[DFT-PBE] chalcopyrite ZnGeAs2 in I-42d, -1% uniaxial strain along [001]: a = 5.774 Å, unit-cell parameter c = 11.25 Å, volumetric mass density = 5.097 g/cm³, mean nearest-neighbour distance = 2.478 Å, minimum first-shell distance around As = 2.477 Å, longest As–X distance (X = first-shell neighbor) = 2.481 Å; vs measured: unstrained ZnGeAs2 (I-42d): density 5.26 g/cm³ (298 K, pycnometry); unstrained ZnGeAs2 (chalcopyrite, I-42d): a = 5.672, c = 11.153 Å (298 K)
[DFT-PBE] InGaCdO4 in R3m, at the lattice parameters of InGaZnO4 (remark: without LO-TO splitting): highest optical phonon frequency at Γ = 679 1/cm
[HSEsol] ordered Cd0.4Zn0.6Se0.8Te0.2 in Imm2, -3% biaxial strain parallel to (001): computed band gap Eg = 1.09 eV
[PBE0@PBE] PbO, atomically thin sheet, +2% uniaxial strain along the shortest lattice vector, other dimensions fixed: computed smallest direct gap = 4.670 eV
[DFT-PBEsol] RbThCuS3 in Cmcm (remark: doubtful): direction-averaged hole mass mh (harmonic mean) = 0.949 m_e
[DFT (LDA)] NiCuAl2 in P4/mmm: mean atomic volume = 11.9 Å³/atom
[DFT-r2SCAN] TiV2 in Fd-3m, at the lattice parameters of HfV2: magnetization M = 0.55 μB/atom
[PET-MAD-S 1.6 (machine-learned potential)] Ge2CO2, atomically thin sheet, +3% equibiaxial in-plane strain: lowest optical-branch frequency at the BZ center (negative for an imaginary mode) = 175.1 1/cm
[DFT-PBE] MgGeO3 in R-3, at the lattice parameters of MgTiO3 (remark: doubtful): direction-averaged hole mass mh (harmonic mean) = 2.296 m_e
[HSE06@PBE] MgAl2HfO6 in P4/mmm, at a pressure of 6 GPa: computed smallest direct gap = 4.714 eV
[WC] CdSc2O4 in Fd-3m (remark: doubtful): direction-averaged hole mass mh (harmonic mean) = 0.870 m_e
[WC] PbHf2SiO8 in Pm: computed band gap Eg = 1.49 eV
[DFT (LDA)] InAl in Cmmm: mean atomic volume = 21.1 Å³/atom
[DFT-HSE06] ordered Hf0.5Zr0.5S2 in C2/m, C2/m ordering, 67% unlike pairs (remark: doubtful: it includes the strain energy of another functional's geometry): energy difference ΔE with respect to the C2/m arrangement having 33% dissimilar-atom pairs = 0.296 meV/atom
[SevenNet-l3i5 (machine-learned potential)] PtCoCu2 in R3m: bulk elastic modulus = 178 GPa
[SevenNet-0 (machine-learned potential)] ordered InGa0.5Al0.5O3 in R3, biaxially strained by +2.4% in the (0001) plane, cell otherwise fixed: elastic strain energy = 16.76 meV/atom, mean in-plane stress σ∥ (positive = tensile) = 9.473 GPa